compound & system & theory & remark & result \\
\hline
Si(001)-(2×1):H surface, apart from the reacting sites & reaction Si2H6(g) → SiH3* + SiH3* (dissociative adsorption) at the two atoms of one dimer (bare Si and bare Si), 2.36 nm² supercell & transition-state theory on r2SCAN+rVV10 & this method missed its lab check on barriers & base-10 logarithm of the per-site rate (s⁻¹, per free site) of barrier crossing from the gas at 1 Torr and 400 °C 1.6; base-10 logarithm of the per-site rate (s⁻¹, per free site) of barrier crossing from the gas at 1 Torr and 600 °C 1.8; base-10 logarithm of the per-site rate (s⁻¹, per free site) of barrier crossing from the gas at 1 Torr and 800 °C 2.0; base-10 logarithm of the per-site rate (s⁻¹, per free site) of barrier crossing from the gas at 1 Torr and 1000 °C 2.1; log10 k (s⁻¹) for barrier crossing from the adsorbed state, 400 °C 9.4; log10 k (s⁻¹) for barrier crossing from the adsorbed state, 600 °C 10.2 \\
α-cristobalite SiO2(101) with 4.9 single silanols per nm² & reaction O-SiH3* + H2O2 → O-SiH2(OOH)* + H2 (co-reactant's ligand exchange; following O-H* + SiH3(NiPr2) → O-SiH3* + HNiPr2; the grafted Si is bonded to one O of the surface), 1.63 nm² cell & transition-state theory on ωB97M-V//r2SCAN+rVV10 with a CCSD(T) cluster correction & r2SCAN+rVV10 missed its lab check on barriers; a lower path may exist & base-10 logarithm of the per-site rate (s⁻¹, per free site) of barrier crossing from the gas at 1 Torr and 100 °C -11.4; base-10 logarithm of the per-site rate (s⁻¹, per free site) of barrier crossing from the gas at 1 Torr and 200 °C -9.1; base-10 logarithm of the per-site rate (s⁻¹, per free site) of barrier crossing from the gas at 1 Torr and 300 °C -7.6; base-10 logarithm of the per-site rate (s⁻¹, per free site) of barrier crossing from the gas at 1 Torr and 400 °C -6.5; log10 k (s⁻¹) for barrier crossing from the adsorbed state, 100 °C -7.9; log10 k (s⁻¹) for barrier crossing from the adsorbed state, 200 °C -4.0 \\
Ge(111) whose outermost Ge atoms each hold one H & reaction Ge-H* + HfCl4 → Ge-HfCl3* + HCl (ligand exchange on a hydrogen-ended surface), 1.25 nm² supercell & transition-state theory on r2SCAN+rVV10 & not checked against measurements & base-10 logarithm of the per-site rate (s⁻¹, per free site) of barrier crossing from the gas at 1 Torr and 100 °C -17.1; base-10 logarithm of the per-site rate (s⁻¹, per free site) of barrier crossing from the gas at 1 Torr and 200 °C -13.2; base-10 logarithm of the per-site rate (s⁻¹, per free site) of barrier crossing from the gas at 1 Torr and 300 °C -10.6; base-10 logarithm of the per-site rate (s⁻¹, per free site) of barrier crossing from the gas at 1 Torr and 400 °C -8.8; log10 k (s⁻¹) for barrier crossing from the adsorbed state, 100 °C -10.5; log10 k (s⁻¹) for barrier crossing from the adsorbed state, 200 °C -5.6 \\
Si$_{0.5}$Ge$_{0.5}$(100) (2×1) reconstruction with one F on each atom of the dimers & etch step F2(g) → F (on a further Si) + F (on its neighbour Ge and a further Si), with the surface's Ge-Si parted (the first reaction of F2 near the Ge-Ge back bond of (*Ge)GeF3; once the site has reacted with 2 F2), 1.22 nm² supercell & transition-state theory on HSE06-D3(BJ)//r2SCAN+rVV10 & r2SCAN+rVV10 missed its lab check on barriers; another bond may react more easily; one random arrangement of the alloy; the saddle may be that of another motion & log10 of the rate per empty site in s⁻¹ for gas-phase reactant at 1 Torr crossing the barrier at 25 °C 2.4; log10 of the rate per empty site in s⁻¹ for gas-phase reactant at 1 Torr crossing the barrier at 250 °C 2.8; log10 of the rate per empty site in s⁻¹ for gas-phase reactant at 1 Torr crossing the barrier at 600 °C 3.1 \\
bilayer-stepped 4H-SiC(000$\bar{1}$), otherwise H-saturated & reaction C2H2(g) → C2H2* (addition to dangling bonds; one C atom bonds to each site) at two neighbouring atoms of a step's edge (bare Si and bare Si), 2.62 nm² supercell & transition-state theory on RPBE//r2SCAN+rVV10 & r2SCAN+rVV10 missed its lab check on barriers; a spin crossing wasn't calculated; a structure isn't fully relaxed; its electronic state is in doubt & base-10 logarithm of the per-site rate (s⁻¹, per free site) of barrier crossing from the gas at 1 Torr and 1100 °C 3.3; base-10 logarithm of the per-site rate (s⁻¹, per free site) of barrier crossing from the gas at 1 Torr and 1350 °C 3.5; base-10 logarithm of the per-site rate (s⁻¹, per free site) of barrier crossing from the gas at 1 Torr and 1600 °C 3.7 \\
fluorinated (10$\bar{1}$0)-oriented wurtzite ZnO, fluorine areal density 11.9×10¹⁴ cm⁻² & ligand transfer F* + GaCl3 → Cl* + GaFCl2, which hands Cl to a top Zn atom (originally bonded to 4 F and 1 O), 1.34 nm² supercell & transition-state theory on RPBE//r2SCAN+rVV10 & r2SCAN+rVV10 missed its lab check on barriers; a higher saddle may lie on the way; a lower path may exist; a surface atom is also pulled from its site; the barrier may be largely the molecule's release from another site; the products lie above the transition state; the surface is metastable, as it has a lower form & log10 of the rate per empty site in s⁻¹ for gas-phase reactant at 1 Torr crossing the barrier at 150 °C -7.7; log10 of the rate per empty site in s⁻¹ for gas-phase reactant at 1 Torr crossing the barrier at 250 °C -6.0; log10 of the rate per empty site in s⁻¹ for gas-phase reactant at 1 Torr crossing the barrier at 350 °C -4.8 \\
hydroxylated anatase TiO$_{2}$ (001) surface, 4.7 terminal OH nm⁻² & etch step HBr(g) → Br (on 1 Ti) + H (on 1 O) (HBr splitting its H-Br bond, starting over Ti and O), 1.28 nm² supercell & transition-state theory on HSE06-D3(BJ)//r2SCAN+rVV10 & not checked against measurements & log10 of the rate per empty site in s⁻¹ for gas-phase reactant at 1 Torr crossing the barrier at 250 °C 4.6; log10 of the rate per empty site in s⁻¹ for gas-phase reactant at 1 Torr crossing the barrier at 600 °C 4.0; log10 k (k in s⁻¹) at 25 °C, starting from the adsorbed state 10.1; log10 k (k in s⁻¹) at 250 °C, starting from the adsorbed state 10.9; log10 k (k in s⁻¹) at 600 °C, starting from the adsorbed state 11.4 \\
amorphous Al2O3 with 7.2 F per nm² & ligand transfer F* + SiHCl(CH3)2 → Cl* + SiHF(CH3)2, which hands Cl to a top Al atom (originally bonded to 2 O and 2 F), 1.11 nm² cell & transition-state theory on RPBE//r2SCAN+rVV10 & r2SCAN+rVV10 missed its lab check on barriers; one patch of a glass that a learned potential made; the barrier may be largely the molecule's release from another site; the surface is metastable, as it has a lower form & log10 of the rate per empty site in s⁻¹ for gas-phase reactant at 1 Torr crossing the barrier at 150 °C -10.2; log10 of the rate per empty site in s⁻¹ for gas-phase reactant at 1 Torr crossing the barrier at 250 °C -8.2; log10 of the rate per empty site in s⁻¹ for gas-phase reactant at 1 Torr crossing the barrier at 350 °C -6.9 \\
(0001)-oriented GaN with an otherwise H-terminated surface and one In in place of the nearest top atom of the same kind that is not bound to the reacting site & reaction NH3(g) + CH3* → NH2* + CH4(g) (exchange with a surface group; the molecule's H atom bonds to the surface group's C atom, and the rest of the molecule stays on the surface) at a surface Ga atom, three-quarters of the surface atoms H-terminated, an adjacent Ga among them, A = 1.05 nm² per cell & transition-state theory on r2SCAN+rVV10 & not checked against measurements & base-10 logarithm of the per-site rate (s⁻¹, per free site) of barrier crossing from the gas at 1 Torr and 700 °C 4.0; base-10 logarithm of the per-site rate (s⁻¹, per free site) of barrier crossing from the gas at 1 Torr and 900 °C 3.7; base-10 logarithm of the per-site rate (s⁻¹, per free site) of barrier crossing from the gas at 1 Torr and 1100 °C 3.5; log10 k (s⁻¹) for barrier crossing from the adsorbed state, 700 °C 5.7; log10 k (s⁻¹) for barrier crossing from the adsorbed state, 900 °C 6.9; log10 k (s⁻¹) for barrier crossing from the adsorbed state, 1100 °C 7.8 \\
Si$_{3}$N$_{4}$(0001) (β phase, bare surface) & etch step CF4(g) → CF2 (on 1 N) + 2 F (each on 1 Si) (CF4 breaking its C-F bond), 1.50 nm² supercell & transition-state theory on rev-vdW-DF2//r2SCAN+rVV10 & not checked against measurements; the surface is metastable, as it has a lower form & log10 of the rate per empty site in s⁻¹ for gas-phase reactant at 1 Torr crossing the barrier at 25 °C -0.5; log10 of the rate per empty site in s⁻¹ for gas-phase reactant at 1 Torr crossing the barrier at 250 °C 0.9; log10 of the rate per empty site in s⁻¹ for gas-phase reactant at 1 Torr crossing the barrier at 600 °C 1.9; log10 k (k in s⁻¹) at 25 °C, starting from the adsorbed state 7.4; log10 k (k in s⁻¹) at 250 °C, starting from the adsorbed state 10.0 \\
hydroxylated bixbyite In$_{2}$O$_{3}$(111) with 3.4×10¹⁴ cm⁻² bridging OH groups & reaction O-InMe2* + H2O → O-InMe(OH)* + CH4 (co-reactant's ligand exchange; following O-H* + InMe3 → O-InMe2* + CH4; the grafted In is bonded to one O and one OH of the surface), 1.78 nm² supercell & transition-state theory on r2SCAN+rVV10 & this method missed its lab check on barriers; a higher saddle may lie on the way; the barrier may be largely the molecule's release from another site & base-10 logarithm of the per-site rate (s⁻¹, per free site) of barrier crossing from the gas at 1 Torr and 300 °C -0.6; base-10 logarithm of the per-site rate (s⁻¹, per free site) of barrier crossing from the gas at 1 Torr and 400 °C -0.1; log10 k (s⁻¹) for barrier crossing from the adsorbed state, 100 °C -5.2; log10 k (s⁻¹) for barrier crossing from the adsorbed state, 200 °C -1.3; log10 k (s⁻¹) for barrier crossing from the adsorbed state, 300 °C 1.3; log10 k (s⁻¹) for barrier crossing from the adsorbed state, 400 °C 3.1 \\
otherwise H-covered Si(001)-2×1, with one Ga atom just under the site & reaction SiH2Cl2(g) → SiH2Cl* + Cl* (dissociative adsorption) at the two atoms of one dimer (bare Si and bare Si), 2.36 nm² cell & transition-state theory on r2SCAN+rVV10 & this method missed its lab check on barriers & base-10 logarithm of the per-site rate (s⁻¹, per free site) of barrier crossing from the gas at 1 Torr and 400 °C 0.8; base-10 logarithm of the per-site rate (s⁻¹, per free site) of barrier crossing from the gas at 1 Torr and 600 °C 1.1; base-10 logarithm of the per-site rate (s⁻¹, per free site) of barrier crossing from the gas at 1 Torr and 800 °C 1.3; base-10 logarithm of the per-site rate (s⁻¹, per free site) of barrier crossing from the gas at 1 Torr and 1000 °C 1.4; log10 k (s⁻¹) for barrier crossing from the adsorbed state, 400 °C 9.0; log10 k (s⁻¹) for barrier crossing from the adsorbed state, 600 °C 9.6 \\
unmodified (001) face of monoclinic-phase HfO$_{2}$ & etch step CH3F(g) → CH3 (on 1 O) + F (on 2 Hf) (CH3F breaking its C-F bond), 1.06 nm² supercell & transition-state theory on r2SCAN+rVV10 & not checked against measurements; the surface is metastable, as it has a lower form & log10 of the rate per empty site in s⁻¹ for gas-phase reactant at 1 Torr crossing the barrier at 250 °C -1.1; log10 of the rate per empty site in s⁻¹ for gas-phase reactant at 1 Torr crossing the barrier at 600 °C 0.3; log10 k (k in s⁻¹) at 25 °C, starting from the adsorbed state -7.2; log10 k (k in s⁻¹) at 250 °C, starting from the adsorbed state 1.2; log10 k (k in s⁻¹) at 600 °C, starting from the adsorbed state 5.7 \\
otherwise clean GaAs(001)-c(4×4)α & reaction AsH3(g) + CH3* → AsH2* + CH4(g) (exchange with a surface group; the molecule's H atom bonds to the surface group's C atom, and the rest of the molecule stays on the surface) at a surface Ga atom, a neighbouring As bears H, the dimer is the middle one of its block, 1.28 nm² cell & transition-state theory on HSE06-D3(BJ)//r2SCAN+rVV10 & not checked against measurements & base-10 logarithm of the per-site rate (s⁻¹, per free site) of barrier crossing from the gas at 1 Torr and 400 °C -3.5; base-10 logarithm of the per-site rate (s⁻¹, per free site) of barrier crossing from the gas at 1 Torr and 550 °C -2.4; base-10 logarithm of the per-site rate (s⁻¹, per free site) of barrier crossing from the gas at 1 Torr and 700 °C -1.7; log10 k (s⁻¹) for barrier crossing from the adsorbed state, 400 °C 1.8; log10 k (s⁻¹) for barrier crossing from the adsorbed state, 550 °C 3.6; log10 k (s⁻¹) for barrier crossing from the adsorbed state, 700 °C 4.9 \\
HfF$_{4}$ (amorphous) & ligand transfer F* + HCl → Cl* + HF, which hands Cl to a top Hf atom (originally bonded to 6 F), 1.39 nm² supercell & transition-state theory on RPBE//r2SCAN+rVV10 & r2SCAN+rVV10 missed its lab check on barriers; one site of one small amorphous model; the products lie above the transition state & log10 of the rate per empty site in s⁻¹ for gas-phase reactant at 1 Torr crossing the barrier at 150 °C -4.3; log10 of the rate per empty site in s⁻¹ for gas-phase reactant at 1 Torr crossing the barrier at 250 °C -3.0; log10 of the rate per empty site in s⁻¹ for gas-phase reactant at 1 Torr crossing the barrier at 350 °C -2.2 \\